First-principles data

Within r2SCAN meta-GGA, Ba2CPNBr2 [Cm] is found to have a mean N NN distance of 1.208 Å.